According to PET-OMat-S (machine-learned potential), rhombohedral Co4CrFeGe2 in R-3m (under biaxial strain of +1% in the (0001) plane) has a strain energy E_s of 2.750 meV per atom and a mean in-plane normal stress in the tension-positive convention of 3.671 GPa. At the DFT (PBEsol) level, monoclinic ordered Ge0.5625Si0.4375 in Pm (under biaxial strain of +1.2% in the (100) plane) shows a first-shell Si bond distance (max.) of 2.443 Å and a relative change in the (100) interplanar spacing of -0.581 %. At the PET-OMat-S (machine-learned potential) level, rhombohedral ordered Ga0.5Al0.5P in R3m (keeping the InAlP2 lattice) shows a min. optical phonon freq. at Γ (imag. as negative) of 101.6 cm⁻¹. According to PET-OMAD-S (machine-learned potential), Al2Ru in P-3m1 (remark: without LO-TO splitting) has a highest phonon wavenumber at q = 0 (without LO–TO splitting) of 359 cm⁻¹. At the DFT (PBE) level, monoclinic ordered Ge1.5Si1.5N4 in Pm shows a smallest first-neighbour distance of germanium of 1.833 Å and a first-shell Ge bond distance (max.) of 1.879 Å. At the DFT (PBE) level, trigonal CN4TiW4 in P3m1 shows a formation energy from the elements of -0.37 eV/atom. At the MACE-MPA-0 (machine-learned potential) level, orthorhombic Cr3HfN4 in Cmmm shows a G_Hill of 78.15 GPa, an aggregate Young's modulus Y (VRH) of 208.4 GPa, a Poisson's ratio (Voigt–Reuss–Hill average) of 0.334, a polycrystalline longitudinal sound velocity of 6.064 km/s, a transverse elastic wave velocity in the polycrystal of 3.030 km/s and a θ_D^el of 477.5 K. According to HSE06@PBE, a two-dimensional (2D) nanosheet of indium monosulfide (-1.5% in-plane uniaxial strain perpendicular to the shortest lattice vector) has an E_vac − E_VBM of 6.89 eV. According to DFT (PBE), hexagonal AlN2Y in P-6m2 has a hole eff. mass (directional harmonic avg.) of 0.165 mₑ, a G_Hill of 51.54 GPa, an aggregate Young's modulus Y (VRH) of 138.1 GPa, a C11 of 189.5 GPa and a C12 of 157.9 GPa. According to PBE+U, monoclinic MgO8ScV3 in Cc has a formation energy from the elements of -2.89 eV/atom. According to SevenNet-l3i5 (machine-learned potential), monoclinic AlGa3In2Sb6 in Cm (remark: without LO-TO splitting) has a highest phonon wavenumber at q = 0 (without LO–TO splitting) of 268 cm⁻¹. Experiment gives CaGa2 (P6/mmm) a = 4.314, c = 4.314 Å (AlB2 type). At the r2SCAN meta-GGA level, AlB2-type CaGa2 shows a theoretical density of 4.353 g/cm3, an average nearest-neighbor distance ⟨d_NN⟩ of 2.730 Å, a lattice constant a of 4.244 Å, a lattice constant c of 4.391 Å and an average of the 12 shortest interatomic distances from the Ca site of 3.290 Å.